Simulation summary

formula & space group & case & theory & result \\
\hline
Ca2SnGeO6 & I4/m & in the unit cell of Ca2TiGeO6 & TASK & median photon energy of the optical transitions 12.16 eV \\
SnPbMg2Se2Te2 & P3m1 & - & HSE06+BSE & median photon energy of the optical transitions 3.680 eV \\
Al2S3 (aluminum sulfide) & Pna2_1 & - & TASK & median photon energy of the optical transitions 8.120 eV \\
stillwellite-type strontium borophosphate & - & - & DFT (PBEsol) & median photon energy of the optical transitions 12.48 eV \\
HfO3 & Cmcm & +1% equibiaxial strain in (010) & TPSS & median photon energy of the optical transitions 9.485 eV \\
Ti2Cl3Br3 & Amm2 & +3% equibiaxial strain in (010) & r²SCAN+D3(BJ) & median photon energy of the optical transitions 4.318 eV; E_strain 7.129 meV per atom; mean in-plane stress (negative in compression) 1.584 GPa \\
PbBiSe2F & P4/nmm & in the unit cell of BaBiSe2F & r2SCAN meta-GGA & median photon energy of the optical transitions 2.298 eV \\
InSbP2O8 & C2/m & - & HSE06 hybrid DFT & median photon energy of the optical transitions 11.46 eV \\
CdPb3SSe3 & Imm2 & Imm2 ordering, 50% unlike pairs & DFT (PBEsol) & median photon energy of the optical transitions 2.516 eV; ΔE vs. Amm2 order 9.559 meV per atom \\
MgTe (magnesium telluride) & F-43m & uniaxial strain ε = -1.5% along [111] & TASK & median photon energy of the optical transitions 7.179 eV \\
Y3GaO6 & Cmc21 & at 10 GPa & HLE17 & median photon energy of the optical transitions 10.00 eV \\
BaInCuS3 & Cmcm & - & r2SCAN meta-GGA & median photon energy of the optical transitions 5.351 eV \\
Ba3In2O6 & I4/mmm & - & DFT (PBEsol) & median photon energy of the optical transitions 7.093 eV \\
KTaN2 & Fd-3m & - & r2SCAN meta-GGA & median photon energy of the optical transitions 5.011 eV \\
AuBi2S3F & P2_1/m & in the unit cell of AgBi2S3F & r2SCAN meta-GGA & median photon energy of the optical transitions 3.088 eV \\
Ag4C4N4Te3S & Pm & - & DFT (PBEsol) & median photon energy of the optical transitions 5.060 eV \\
InGa4AlN6 & P3 & -1.5% uniaxial strain along [0001] & DFT (PBEsol) & median photon energy of the optical transitions 7.183 eV; E_strain 2.615 meV per atom; uniaxial tensile stress (negative in compression) -4.572 GPa \\
PbSrAsBr & R3m & - & r²SCAN+rVV10 & median photon energy of the optical transitions 4.244 eV \\
InAl2GaAs2Sb2 & Cm & - & r2SCAN meta-GGA & median photon energy of the optical transitions 3.905 eV \\
HfZrTiSnS8 & P2/m & - & SCAN & median photon energy of the optical transitions 4.037 eV \\
InGa4AlAs6 & Pmm2 & in the unit cell of InGa4AlP6 & r2SCAN meta-GGA & median photon energy of the optical transitions 4.807 eV \\
wurtzite GaAs & P63mc & +1.8% shear strain between [0001] and [1-100] & HSE06+BSE & median photon energy of the optical transitions 3.782 eV \\
Pb4SSe2Te & Cmme & - & HSE06 hybrid DFT & median photon energy of the optical transitions 2.920 eV \\
La3Cu3Sb4 & I-43d & +0.75% equibiaxial strain in (110) & r2SCAN meta-GGA & median photon energy of the optical transitions 2.396 eV; E_strain 1.230 meV per atom; mean in-plane stress (negative in compression) 1.157 GPa \\